- 9R-BaRuO3 (R-3m): HSEsol local spin moment on Ru 1.15 μB